Computed values

Crystal; Space group; System; Functional; Remark; Diffusion activation energy at constant vacancy concentration [eV]
rhodium aluminide (RhAl); Pm-3m; vacancy-assisted Ca migration, substitutional on the Rh site, paired with V_Rh; RPBE on r2SCAN geometries; "the same calculation in r2SCAN missed its lab check; may not be converged with the cell's size; an upper bound"; 2.97